Simulation summary

Task: estimate the the RPA on the spins' coupling (on r2SCAN+U's orbitals) result for ZnFeOCl3 [Pmmn].
Answer: RPA energy difference ΔE = E(AFM) − E(FM) -132 meV per magnetic atom

Task: estimate the the RPA on the spins' coupling (on r2SCAN+U's orbitals) result for BaSrTc2O6 [I4/mmm].
Answer: RPA energy difference ΔE = E(AFM) − E(FM) -413 meV per magnetic atom and RPA cation–anion–cation exchange constant -68.8 meV

Q: What does the RPA on the spins' coupling (on r2SCAN+U's orbitals) give for La4Cr4O11 [Pm]?
A: The RPA energy difference ΔE = E(AFM) − E(FM) is -268 meV per magnetic atom.

Q: What does the RPA on the spins' coupling (on r2SCAN+U's orbitals) give for Ni2W3Cl14 [P-1] (u: 6.0)?
A: The RPA energy difference ΔE = E(AFM) − E(FM) is -153 meV per magnetic atom.

Q: What does the RPA on the spins' coupling (on r2SCAN+U's orbitals) give for Ga3MoO6 [R-3]?
A: The RPA energy difference ΔE = E(AFM) − E(FM) is -609 meV per magnetic atom.

Task: estimate the the RPA on the spins' coupling (on r2SCAN+U's orbitals) result for Fe2O(SO4)2·8H2O [P-1].
Answer: RPA energy difference ΔE = E(AFM) − E(FM) -196 meV per magnetic atom and RPA cation–anion–cation exchange constant -195.5 meV

Q: What does the RPA on the spins' coupling (on r2SCAN+U's orbitals) give for YOsO4 [Pc]?
A: The RPA energy difference ΔE = E(AFM) − E(FM) is -244 meV per magnetic atom.

Q: What does the RPA on the spins' coupling (on r2SCAN+U's orbitals) give for Ca3CuOsO6 [R-3c]?
A: The RPA energy difference ΔE = E(AFM) − E(FM) is -11 meV per magnetic atom.

Q: What does the RPA on the spins' coupling (on r2SCAN+U's orbitals) give for LiAlMo4O8 [F-43m]?
A: The RPA energy difference ΔE = E(AFM) − E(FM) is -467 meV per magnetic atom.

Q: What does the RPA on the spins' coupling (on r2SCAN+U's orbitals) give for Mn3AgAsTe2 [Imm2]?
A: The RPA energy difference ΔE = E(AFM) − E(FM) is -221 meV per magnetic atom.

Task: estimate the the RPA on the spins' coupling (on r2SCAN+U's orbitals) result for Cr(NH3)4O(OH)·2H2O [Cm].
Answer: RPA energy difference ΔE = E(AFM) − E(FM) -128 meV per magnetic atom and RPA cation–anion–cation exchange constant -63.8 meV

Task: estimate the the RPA on the spins' coupling (on r2SCAN+U's orbitals) result for Fe12Si2O21(OH)2 [C2].
Answer: RPA energy difference ΔE = E(AFM) − E(FM) -217 meV per magnetic atom

Q: What does the RPA on the spins' coupling (on r2SCAN+U's orbitals) give for Al3CrO6 [R32]?
A: The RPA energy difference ΔE = E(AFM) − E(FM) is -88 meV per magnetic atom.

Q: What does the RPA on the spins' coupling (on r2SCAN+U's orbitals) give for Fe8O9(OH)6 [C2]?
A: The RPA energy difference ΔE = E(AFM) − E(FM) is -183 meV per magnetic atom.

Task: estimate the the RPA on the spins' coupling (on r2SCAN+U's orbitals) result for Sm2CuO4 [Cmce].
Answer: RPA energy difference ΔE = E(AFM) − E(FM) -215 meV per magnetic atom and RPA cation–anion–cation exchange constant -53.7 meV

Task: estimate the the RPA on the spins' coupling (on r2SCAN+U's orbitals) result for NiFe3O5F [P21].
Answer: RPA energy difference ΔE = E(AFM) − E(FM) -198 meV per magnetic atom